Calculated properties

crystal; system; functional; remark; result
Si-substituted GaN (P63mc, Ga-site dopant fraction 6.25%, dopant concentration 2.7×10²¹ cm⁻³); periodically repeated neutral dopants, lattice constants fixed at the undoped r2SCAN values, no SOC; TASK on r2SCAN geometries; not checked against measurements; impurity potential seen by electrons 1.21 eV from EC at a crystal momentum transfer of 0.61 Å⁻¹ (rms matrix element × V_cell) 37 eV Å³
β-Ga2O3 (C2/m) with Sc on 1.67% of the Ga sites (6.3×10²⁰ cm⁻³); periodic array of neutral dopants, site beside 6 O, at the undoped r2SCAN lattice, no spin-orbit coupling; r²SCAN; not checked against measurements; impurity potential seen by electrons 0.92 eV from EC at a crystal momentum transfer of 0.56 Å⁻¹ (rms matrix element × V_cell) 37 eV Å³
B-substituted ZnO (P63mc, Zn-site dopant fraction 6.25%, dopant concentration 2.6×10²¹ cm⁻³); periodically repeated neutral dopants, lattice constants fixed at the undoped r2SCAN values, no SOC; TASK on r2SCAN geometries; not checked against measurements; impurity potential seen by electrons 1.05 eV from EC at a crystal momentum transfer of 0.60 Å⁻¹ (rms matrix element × V_cell) 92 eV Å³
3C-SiC (space group F-43m) doped with 1.8×10²¹ cm⁻³ Sb occupying 3.7% of the Si sites; periodically repeated neutral dopants, lattice constants fixed at the undoped r2SCAN values, no SOC; TASK on r2SCAN geometries; not checked against measurements; impurity potential seen by electrons 0.89 eV from EC at a crystal momentum transfer of 0.96 Å⁻¹ (rms matrix element × V_cell) 4 eV Å³